First-principles data

Task: estimate the PET-OMat-S (machine-learned potential) result for MgZnSe2 (R3m) (-3% biaxial strain in the (0001) plane).
Answer: energy relative to the unstrained cell 14.42 meV/atom and mean in-plane stress, positive in tension -3.150 GPa

Task: estimate the DFT-r2SCAN result for sodium calcium lanthanum fluoride (NaCaLaF6) (P3, #143).
Answer: lowest optical phonon at the zone centre (negative if imaginary) 93.78 cm⁻¹, mean electronic relative permittivity 2.355, long-wavelength refractive index (mean over directions) 1.534 and birefringence (extraordinary less ordinary index) 0.025

Task: estimate the PET-OMAD-S (machine-learned potential) result for the Hf-Ru-Cu compound Hf2RuCu (Fm-3m, #225).
Answer: lowest optical phonon at the zone centre (negative if imaginary) 98.15 cm⁻¹

Task: estimate the DFT-PBEsol result for vanadium silicide (VSi2) (Fm-3m, #225).
Answer: formation energy 0.2 eV/atom
As measured, VSi2 (hexagonal, P6222) has a formation enthalpy of -125.6 kJ/mol.

Task: estimate the PET-MAD-S 1.6 (machine-learned potential) result for the Hf-Ga compound HfGa5 (Cmmm, #65) (remark: without LO-TO splitting).
Answer: highest zone-center phonon 202 cm-1

Q: What does DFT-HSE06 give for the Ta-Re compound TaRe3 (P4/nmm, #129)?
A: The computed band gap is 0.0 eV.

Task: estimate the DFT-PBEsol result for NaBaAgSnTe3S (P1, #1).
Answer: hole mass (harmonic mean over directions) 0.777 m_e, shear modulus (Hill average) 11.22 GPa, Young's modulus (Hill average) 29.24 GPa, highest zone-centre vibration of the computed cell 312.7 cm⁻¹, Poisson's ratio (Hill average) 0.303 and longitudinal speed of sound in a polycrystal 2.730 km/s

Task: estimate the DFT-HSE06 result for In2YSi2 (I4/mmm).
Answer: computed band gap 0.0 eV

Task: estimate the DFT (LDA) result for Na2TlPSe4 (I-42m, #121) (at 4 GPa).
Answer: lowest optical phonon at the zone centre (negative if imaginary) -39.05 cm⁻¹, mean electronic relative permittivity 8.033, long-wavelength refractive index (mean over directions) 2.834 and birefringence (extraordinary less ordinary index) 0.251

Task: estimate the WC result for strontium copper oxide (SrCu2O2) (I41/amd, #141).
Answer: formation energy -1.4 eV/atom

Q: What does DFT-HSE06 give for the Pd-In compound PdIn (P63/mmc, #194)?
A: The volume is 20 Å³/atom.

Q: What does DFT-PBEsol give for Ca3STe2 (I4/mmm, #139) (on the lattice of Sr3STe2)?
A: The mean distance to the nearest neighbour is 3.008 Å and the mean distance from the Ca site to its 6 nearest neighbours is 3.213 Å.